Q: What does r2SCAN+rVV10 give for the band of the antisymmetric Si-O stretch of O bonded to two Si (one mode per cell) at the reacting site after the step O-H* + SiMe3(NMe2) → O-SiMe3* + HNMe2 on fully passivated Si(100)-2×1 with one OH on each dimer atom along one side of the row and one H on each along the other (1.2 nm² cell) (remark: the product may have lower forms)?
A: The harmonic vibrational wavenumber ν̃ is 1034 1/cm and the harmonic wavenumber after deuteration (H → D) is 1034 1/cm.

Q: What does r2SCAN+rVV10 give for the band of the skeletal bend at CH bonded to two C and Hf (mixed with the bend of CH bonded to two C and Hf; skeletal bend at Hf bonded to five C, two N and O; the higher in wavenumber of 2 such; 2 modes per cell) at the reacting site after the step O-H* + HfCp(NMe2)3 → O-Hf(C5H5)(NMe2)2* + HNMe2 on (101)-oriented alpha-cristobalite SiO2 with 4.9 Q3 Si-OH surface sites per nm² (1.6 nm² cell) (remark: such values missed their lab check in r2SCAN+rVV10; the product may have lower forms)?
A: The intensity-weighted band center in the harmonic approximation is 861 1/cm.

Q: What does GGA-PBEsol give for the band of the umbrella of CH3 bonded to O (mixed with the C-C stretch of CH bonded to two C; one mode per cell) at the reacting site after the step O-H* + Hf(MeCp)2Me(OMe) → O-Hf(MeCp)2(OMe)* + CH4 on hydroxylated α-Al2O3(0001) slab bearing 15.3 bridging OH per square nanometer of surface (1.4 nm² cell) (remark: such values missed their lab check in r2SCAN+rVV10; the product may have lower forms)?
A: The harmonic vibrational wavenumber ν̃ is 1393 1/cm.

Task: estimate the RPBE at r2SCAN's lattice result for C on N's site next to C on Si's site in β-Si3N4 in P63/m (charge +2, C1 but nearly Cs symmetry, local vibrational mode: the 2nd highest of 3).
Answer: ω_harm 1289 1/cm